Calculated properties

We ran ωB97M-V//r²SCAN+rVV10 with a CCSD(T) cluster correction on the reaction O-Si(SiCl3)Cl2* + NH3 → O-Si(SiCl3)Cl(NH2)* + HCl (co-reactant's ligand exchange; following O-H* + Si2Cl6 → O-Si(SiCl3)Cl2* + HCl; the grafted Si is bonded to one O of the surface; SiCl3 = trichlorosilyl) on SiO2(101) surface (α-cristobalite) bearing 4.9 OH/nm² as single silanols (1.63 nm² surface cell) (remark: r2SCAN+rVV10 missed its lab check on barriers; the saddle covers only part of the step) and found that its activation barrier, largest rise from a minimum to a saddle is 0.74 eV and its transition-state energy relative to the separated reactants is -0.07 eV. When the reaction AsHC(CH3)3* → AsH2* + CH2C(CH3)2(g) (β-hydride elimination; the group's β H atom goes to the As atom that bore the alkyl) at the two atoms of one dimer (Si-AsHC(CH3)3 and Si-H) on otherwise hydrogen-covered silicon (001)-(2×1) surface (2.36 nm² surface cell) is calculated with RPBE//r²SCAN+rVV10 (remark: not checked against measurements; a lower path may exist; a spin crossing wasn't calculated; a structure isn't fully relaxed; its electronic state is in doubt; the saddle may be that of another motion), the barrier height is 1.68 eV and the Eb,rev referenced to the adsorbed products is 1.37 eV. When the etch step (*Ge)2(*GeBr)GeBr + HCl(g) → (*Ge)2GeBrCl + *GeHBr (HCl breaking the Ge-Ge dimer bond) on Ge(100)(2×1) with two Br atoms per dimer (one on each Ge) (1.28 nm² surface cell) is calculated with RPBE//r²SCAN+rVV10 (remark: r2SCAN+rVV10 missed its lab check on barriers), the Ea (from the adsorbed state) is 2.44 eV, the transition-state energy relative to the separated reactants is 2.45 eV and the backward activation energy Ea,b is 0.99 eV. We ran RPBE//r²SCAN+rVV10 on the etch step (*Ge)2GeF2 → the surface without it + GeF2(g) (GeF2 leaving; once the site has reacted with 1 F2) on F-terminated Si0.5Ge0.5(100)-(2×1) surface with one F per dimer atom (1.22 nm² surface cell) (remark: r2SCAN+rVV10 missed its lab check on barriers; one random arrangement of the alloy) and found that its activation energy barrier is 1.19 eV and its reverse barrier height referenced to the adsorbed products is 0.57 eV. We ran RPBE//r²SCAN+rVV10 on the reaction N-H* + GeH4 → N-GeH3* + H2 (first ligand exchange) on β-Si3N4(0001) with 6.0 NH2 and 6.0 NH per nm² (1.50 nm² cell) (remark: r2SCAN+rVV10 missed its lab check on barriers) and found that its activation energy Ea measured from the adsorbed state is 2.09 eV, its transition-state energy relative to the separated reactants is 2.28 eV, its reverse activation barrier Ea,r with respect to the adsorbed products is 1.87 eV and its overall ΔE‡ including the desorption step (greatest rise from any state to any that follows it) is 2.28 eV. We ran r²SCAN+rVV10 on the etch step HBr(g) → Br (held as an anion, near the surface but with no covalent bond to it) + H (on 1 O) (HBr splitting its H-Br bond, starting over In and O) on hydroxylated c-In2O3(111) (bixbyite) with 3.4 bridging OH per nm² (1.78 nm² surface cell) (remark: not checked against measurements; no saddle was found) and found that its activation barrier with respect to the path's initial configuration is 0.00 eV. We ran r²SCAN+rVV10 on the reaction O-H* + Sn(tBu)(NMe2)3 → O-Sn(tBu)(NMe2)2* + HNMe2 (first ligand exchange) on hydroxylated rutile SnO2(110) at terminal and bridging OH coverages of 4.7 and 4.7 per nm² (1.29 nm² surface cell) (remark: this method missed its lab check on barriers; no saddle was found; sensitive to the slab's thickness; the barrier from the intact adsorbed state is unknown) and found that its barrier height with respect to the start of the path is 0.00 eV and its Ea,overall incl. desorption (largest energy increase from any state to a later one) is 0.92 eV. When the reaction SiH3* + H* → SiH4(g) (recombinative desorption) at two neighbouring top atoms (Ga-SiH3 and Ga-H) on H-terminated GaN(0001) apart from the reaction site (θ(H) = 3/4, in-plane cell area 1.05 nm²) is calculated with rev-vdW-DF2//r²SCAN+rVV10 (remark: r2SCAN+rVV10 missed its lab check on barriers; a higher saddle may lie on the way; the saddle covers only a later part of the step; the surface rearranged as it relaxed), the barrier height is 2.27 eV and the Ea,overall incl. desorption (largest energy increase from any state to a later one) is 2.40 eV.